transition-state theory on rev-vdW-DF2//r²SCAN+rVV10 gives the reaction Hf(NMe2)4 → Hf(NMe2)3* + NMe2* (Hf(NMe2)4 = tetrakis(dimethylamido)hafnium) on amorphous HfO2 surface with 6.7 F atoms per nm² (10 Pa gas pressure, 1.19 nm² cell) (remark: this method missed its lab check on sticking probabilities; a lower path may exist; one patch of a glass that a learned potential made; the saddle may be that of another motion; the slab has a lower form) an activation energy of the reaction from the adsorbed state, from the local Arrhenius slope at 250 °C of 1.13 eV, a decadic logarithm of the rate coefficient in s⁻¹ for reaction out of the adsorbed state at 250 °C of 4.5, a log10 of the back-reaction rate constant in s⁻¹ at 250 °C of 1.5 and a log10 of the forward rate per site in s⁻¹ at 250 °C, ignoring the reverse reaction of 3.9.